We ran optB86b-vdW on Ga4SnAs2Se (I-42m) (remark: doubtful: it includes the strain energy of another functional's geometry) and found that its ΔEf is -0.2 eV atom⁻¹.

We ran DFT-PBEsol on tetragonal ordered RuGa₀.₅Al₀.₅ (P4/mmm) and found that its ΔEf is -0.5 eV atom⁻¹.

We ran DFT-r2SCAN on tetragonal intermetallic ZrTi₂CdIn₂ (I4/mmm) (with the lattice vectors of ZrTi₂ZnIn₂) and found that its wavenumber of the lowest-lying optical phonon at the Brillouin zone centre (negative if imaginary) is 84.00 cm-1.

When trigonal Ga₆PAs₃Sb₂ (P3m1) is calculated with DFT-PBEsol, the V/N is 24 A^3/atom.